Calculated properties

tetragonal PaRbCs2F8 (space group I-4m2, no. 119) | DFT-r2SCAN | average volume per atom 21 A^3/atom